{"formula": "amorphous In-Ga-Zn oxide (In:Ga:Zn = 2:3:1)", "case": "O atom (bonded to 2 Ga and 2 Zn; 2.66 Å from the defect) at an O vacancy holding one H (charge +1; as H on metal; the missing O was bonded to 1 In and 2 Ga; nearest metals Ga at 2.0 Å, In at 2.0 Å, Ga at 2.4 Å, Ga at 3.5 Å and Zn at 3.5 Å)", "xc": "HSE06 on r2SCAN geometries", "remark": "such values missed their lab check; a learned potential made the glass", "¹⁷O C_Q [MHz]": -2.16}
{"formula": "amorphous gallium-zinc oxide (1:2 Ga:Zn)", "case": "O atom (bonded to 2 Ga and 1 Zn; 3.93 Å from the defect) at interstitial H (charge +1; as a hydroxyl; nearest metals Ga at 2.4 Å, Zn at 2.5 Å, Zn at 2.6 Å, Ga at 2.8 Å and Zn at 3.1 Å)", "xc": "LAK on r2SCAN geometries", "remark": "such values missed their lab check; a learned potential made the glass", "¹⁷O C_Q [MHz]": 4.60}
{"formula": "amorphous In-Ga-Zn-O (In:Ga:Zn = 1:2:1)", "case": "O atom (bonded to 2 In and 2 Ga; 2.74 Å from the defect) at an O vacancy holding two H (charge 0; as two H on metals; the missing O was bonded to 3 In; nearest metals In at 2.1 Å, In at 2.1 Å, In at 2.1 Å, Ga at 3.2 Å and Zn at 3.7 Å)", "xc": "HSE06 on r2SCAN geometries", "remark": "such values missed their lab check; a learned potential made the glass", "¹⁷O C_Q [MHz]": -2.37}
{"formula": "In2O3 (amorphous)", "case": "O atom (bonded to 3 In; 2.83 Å from the defect) at an O vacancy holding one H (charge -1; as H on metal; the missing O was bonded to 3 In; nearest metals In at 2.1 Å, In at 2.4 Å, In at 2.5 Å, In at 3.2 Å and In at 3.6 Å)", "xc": "r²SCAN", "remark": "such values missed their lab check; a learned potential made the glass; it may ionize in a larger cell; metals trap two of the electrons, and in HSE06 such forms are almost never as stable as charge +1; includes a lasting rearrangement of the glass", "¹⁷O C_Q [MHz]": 4.25, "quadrupolar asymmetry": 0.58}
{"formula": "a-InGaZnO4 model prepared by cooling at 3 K/ps", "case": "O atom (bonded to 2 In and 1 Ga; 1.84 Å from the defect) at an O vacancy holding two H (charge +2; as one H on metal and a hydroxyl; the missing O was bonded to 3 Ga; nearest metals Ga at 1.6 Å, Ga at 2.1 Å, Ga at 2.7 Å, Ga at 2.9 Å and In at 3.4 Å)", "xc": "LAK on r2SCAN geometries", "remark": "such values missed their lab check; a learned potential made the glass; includes a lasting rearrangement of the glass", "¹⁷O C_Q [MHz]": -4.93}
{"formula": "amorphous In-Ga-Zn-O (In:Ga:Zn = 2:1:1)", "case": "O atom (bonded to 2 In and 2 Zn; 2.39 Å from the defect) at an O vacancy (charge 0; the missing O was bonded to 2 In, 1 Ga and 1 Zn; nearest metals Zn at 1.4 Å, In at 2.3 Å, In at 2.4 Å, Ga at 2.4 Å and Zn at 3.5 Å)", "xc": "LAK on r2SCAN geometries", "remark": "such values missed their lab check; a learned potential made the glass; it may ionize in a larger cell", "¹⁷O C_Q [MHz]": -2.22}
{"formula": "amorphous In-Ga-Zn-O (In:Ga:Zn = 5:1:3)", "case": "O atom (bonded to 1 Ga and 2 Zn; 2.74 Å from the defect) at interstitial H (charge -1; as H on metal; nearest metals Zn at 1.6 Å, Zn at 1.7 Å, Zn at 2.9 Å, In at 2.9 Å and Ga at 3.0 Å)", "xc": "LAK on r2SCAN geometries", "remark": "such values missed their lab check; a learned potential made the glass; usually not the lowest form at this charge; the sign means little, as η is near 1", "¹⁷O C_Q [MHz]": -4.39}
{"formula": "amorphous In-Ga-Zn oxide (In:Ga:Zn = 2:1:3)", "case": "O atom (bonded to 1 In, 1 Ga and 2 Zn; 3.02 Å from the defect) at an O vacancy holding two H (charge +2; as one H on metal and a hydroxyl; the missing O was bonded to 1 In and 3 Zn; nearest metals Zn at 1.7 Å, Zn at 2.2 Å, Zn at 2.2 Å, In at 2.5 Å and Zn at 3.0 Å)", "xc": "HSE06 on r2SCAN geometries", "remark": "such values missed their lab check; a learned potential made the glass", "¹⁷O C_Q [MHz]": 4.20}
{"formula": "Ga2O3 (amorphous)", "case": "O atom (bonded to 3 Ga; 3.94 Å from the defect) at an O vacancy holding two H (charge +2; as one H on metal and a hydroxyl; the missing O was bonded to 3 Ga; nearest metals Ga at 1.8 Å, Ga at 1.9 Å, Ga at 2.4 Å, Ga at 3.1 Å and Ga at 3.5 Å)", "xc": "r²SCAN", "remark": "such values missed their lab check; a learned potential made the glass", "¹⁷O C_Q [MHz]": 5.98, "quadrupolar asymmetry": 0.37}
{"formula": "amorphous indium-gallium oxide (1:1 In:Ga)", "case": "O atom (bonded to 4 In; 3.72 Å from the defect) (the lower in coupling of 2 such) at interstitial H (charge -1; as a hydroxyl; nearest metals In at 2.7 Å, In at 2.7 Å, Ga at 2.9 Å, In at 3.0 Å and In at 3.0 Å)", "xc": "HSE06 on r2SCAN geometries", "remark": "such values missed their lab check; a learned potential made the glass; metals trap two of the electrons, and in HSE06 such forms are almost never as stable as charge +1", "¹⁷O C_Q [MHz]": -1.88}
{"formula": "amorphous In-Ga-Zn-O (In:Ga:Zn = 1:1:4)", "case": "O atom (bonded to 4 Zn; to 1 In and 3 Zn without the defect; 3.54 Å from the defect) at an O vacancy (charge 0; the missing O was bonded to 4 Zn; nearest metals Zn at 1.5 Å, Zn at 1.8 Å, Zn at 1.9 Å, Zn at 3.2 Å and Zn at 3.3 Å)", "xc": "r²SCAN", "remark": "such values missed their lab check; a learned potential made the glass", "¹⁷O C_Q [MHz]": -1.48, "quadrupolar asymmetry": 0.34}
{"formula": "amorphous In-Ga-Zn-O (In:Ga:Zn = 1:3:2)", "case": "O atom (bonded to 3 Ga at 1.86 to 1.90 Å), quenched sample no. 3, free of defects", "xc": "r²SCAN", "remark": "such values missed their lab check; a learned potential made the glass", "¹⁷O C_Q [MHz]": 5.95, "quadrupolar asymmetry": 0.66}
{"formula": "amorphous In-Ga-Zn-O (In:Ga:Zn = 1:1:2)", "case": "O atom (bonded to 2 In and 2 Ga; 3.09 Å from the defect) at an O vacancy holding one H (charge -1; as H on metal; the missing O was bonded to 2 Ga and 1 Zn; nearest metals In at 1.8 Å, Zn at 2.1 Å, Ga at 2.7 Å, In at 3.0 Å and Ga at 3.1 Å)", "xc": "r²SCAN", "remark": "such values missed their lab check; a learned potential made the glass; it may ionize in a larger cell; metals trap two of the electrons, and in HSE06 such forms are almost never as stable as charge +1", "¹⁷O C_Q [MHz]": 1.67, "quadrupolar asymmetry": 0.62}
{"formula": "amorphous indium-gallium oxide (3:1 In:Ga)", "case": "O atom (bonded to 2 In and 1 Ga at 1.82 to 2.18 Å), quenched sample no. 3, free of defects", "xc": "r2SCAN with semicore states", "remark": "such values missed their lab check; a learned potential made the glass", "¹⁷O C_Q [MHz]": 4.14}
{"formula": "amorphous gallium-zinc oxide (5:1 Ga:Zn)", "case": "O atom (bonded to 1 Ga and 3 Zn; 2.79 Å from the defect) at interstitial H (charge -1; as H on metal; nearest metals Zn at 1.7 Å, Ga at 1.7 Å, Zn at 3.1 Å, Ga at 3.2 Å and Zn at 3.2 Å)", "xc": "r²SCAN", "remark": "such values missed their lab check; a learned potential made the glass; usually not the lowest form at this charge; includes a lasting rearrangement of the glass", "¹⁷O C_Q [MHz]": 4.06, "quadrupolar asymmetry": 0.58}
{"formula": "amorphous In-Ga-Zn-O (In:Ga:Zn = 3:1:2)", "case": "O atom (bonded to 1 In, 1 Ga and 1 Zn at 1.87 to 2.13 Å), quenched sample no. 5, free of defects", "xc": "LAK on r2SCAN geometries", "remark": "such values missed their lab check; a learned potential made the glass", "¹⁷O C_Q [MHz]": 3.24}
{"formula": "amorphous In-Ga-Zn oxide (In:Ga:Zn = 2:1:2)", "case": "O atom (bonded to 1 In, 1 Ga and 1 Zn; 3.24 Å from the defect) at an O vacancy (charge 0; the missing O was bonded to 2 Ga and 1 Zn; nearest metals Ga at 1.4 Å, Ga at 1.7 Å, Zn at 2.0 Å, Zn at 3.0 Å and In at 3.2 Å)", "xc": "LAK on r2SCAN geometries", "remark": "such values missed their lab check; a learned potential made the glass", "¹⁷O C_Q [MHz]": -3.41}
{"formula": "amorphous In-Zn oxide (In:Zn = 1:3)", "case": "O atom (bonded to 1 In and 3 Zn; 2.82 Å from the defect) at an O vacancy (charge 0; the missing O was bonded to 1 In and 3 Zn; nearest metals Zn at 1.7 Å, In at 1.9 Å, Zn at 1.9 Å, Zn at 2.2 Å and Zn at 3.0 Å)", "xc": "HSE06 on r2SCAN geometries", "remark": "such values missed their lab check; a learned potential made the glass; it may ionize in a larger cell", "¹⁷O C_Q [MHz]": 3.19}
{"formula": "amorphous In-Ga-Zn-O (In:Ga:Zn = 1:4:1)", "case": "O atom (bonded to 1 In and 2 Ga; 3.01 Å from the defect) at an O vacancy holding one H (charge -1; as H on metal; the missing O was bonded to 1 In and 2 Ga; nearest metals Ga at 1.4 Å, In at 1.9 Å, Ga at 2.1 Å, In at 3.4 Å and Ga at 3.5 Å)", "xc": "r²SCAN", "remark": "such values missed their lab check; a learned potential made the glass; metals trap two of the electrons, and in HSE06 such forms are almost never as stable as charge +1", "¹⁷O C_Q [MHz]": 4.31, "quadrupolar asymmetry": 0.70}
{"formula": "amorphous In-Ga-Zn-O (In:Ga:Zn = 4:2:3)", "case": "O atom (bonded to 3 In and 1 Zn; 3.82 Å from the defect) at interstitial H (charge -1; as a hydroxyl; nearest metals Ga at 2.4 Å, Zn at 2.5 Å, Ga at 2.8 Å, Ga at 2.9 Å and In at 3.0 Å)", "xc": "r²SCAN", "remark": "such values missed their lab check; a learned potential made the glass; it may ionize in a larger cell; metals trap two of the electrons, and in HSE06 such forms are almost never as stable as charge +1; includes a lasting rearrangement of the glass", "¹⁷O C_Q [MHz]": -1.77, "quadrupolar asymmetry": 0.74}
{"formula": "amorphous In-Ga-Zn-O (In:Ga:Zn = 3:1:1)", "case": "O atom (of a hydroxyl; neighbours Ga at 1.90 Å (which has 4 O), Zn at 2.00 Å (4 O); H at 0.974 Å; 0.97 Å from the defect) at interstitial H (charge -1; as a hydroxyl; nearest metals Ga at 2.4 Å, Zn at 2.7 Å, Ga at 2.8 Å, Zn at 2.8 Å and Zn at 3.0 Å)", "xc": "HSE06 on r2SCAN geometries", "remark": "such values missed their lab check; a learned potential made the glass; it may ionize in a larger cell; metals trap two of the electrons, and in HSE06 such forms are almost never as stable as charge +1; includes a lasting rearrangement of the glass; the sign means little, as η is near 1", "¹⁷O C_Q [MHz]": 6.72, "quadrupolar asymmetry": 0.89}
{"formula": "amorphous In-Ga-Zn-O (In:Ga:Zn = 5:1:6)", "case": "O atom (bonded to 2 In and 1 Zn; 3.75 Å from the defect) at interstitial H (charge -1; as H on metal; nearest metals In at 1.9 Å, In at 2.0 Å, In at 2.2 Å, Zn at 2.9 Å and In at 3.5 Å)", "xc": "HSE06 on r2SCAN geometries", "remark": "such values missed their lab check; a learned potential made the glass; usually not the lowest form at this charge; includes a lasting rearrangement of the glass", "¹⁷O C_Q [MHz]": 2.95}